Compound, System, Functional, "Bader atomic charge of the Ni atom taking part in the reaction, at the transition state [e]", "Bader atomic charge of the C atom taking part in the reaction, at the transition state [e]", "Bader atomic charge of the H atom taking part in the reaction, at the transition state [e]"
clean (110)-oriented NiAl surface, "reaction HfCp(NMe2)3 → C11H22HfN3* + H* (by C-H scission; HfCp(NMe2)3 = (cyclopentadienyl)tris(dimethylamido)hafnium), lateral cell area: 0.92 nm²", r2SCAN+rVV10, -1.24, -0.35, -0.17